Calculated properties

Within DFT (PBEsol), NiPtCuGa (P4/nmm) is found to have a mass per unit volume of 12.71 g/cm^3 and an electronic density of states at the Fermi level N(E_F) of 0.30 per eV per atom.
Within r2SCAN meta-GGA, Pb2TmSbO6 (R-3) is found to have an ε_s of 107.3.
When HgI2 (P42/nmc) is measured, the band gap is 2.1 eV (tetragonal (red), single crystal). alpha-mercury diiodide was studied in HSE06 hybrid DFT, where its calculated minimum vertical gap between the valence and conduction bands equals 2.09 eV.
Within r2SCAN meta-GGA, 2H delafossite copper indium oxide is found to have a formation energy from the elements of -1.32 eV atom⁻¹.
CsHfF5 (P1) was studied in r2SCAN meta-GGA, where its magnetization M equals 0.00 μB/atom.
Within HSE06 hybrid DFT, Hg2Si2O5 (C2) is found to have a calculated minimum vertical gap between the valence and conduction bands of 4.34 eV.
Within HSE06 hybrid DFT, thallium(I) pertechnetate (TlTcO4) (P213) is found to have a calculated bandgap of 3.74 eV.
Within r2SCAN+rVV10, RbSrI3 (R-3c) is found to have a calculated bandgap of 4.21 eV.
Ca2C3 (C2/m) was studied in the Wannier-Mott model (on r2SCAN's masses and permittivity), where its a_exc (Wannier-Mott) equals 10.0 Å and its exciton binding energy E_b (Wannier–Mott model) equals 0.110 eV.
Within r2SCAN meta-GGA, iron monosilicide (FeSi) (Pm-3m) is found to have a r2SCAN square-wire resistivity ρ (w = 8 nm, T = 300 K) of 85.8 micro-ohm cm and a density × phonon-limited electrical resistivity at room temperature of 85.0 μΩ cm g/cm³.
Cs2TeSe4 (Cmcm) was studied in evGW0 from r2SCAN, where its smallest direct gap from eigenvalue self-consistent GW0 equals 2.24 eV.
Rh3Te4 (C2/m) was studied in r2SCAN meta-GGA, where its formation energy from the elements equals -0.43 eV atom⁻¹.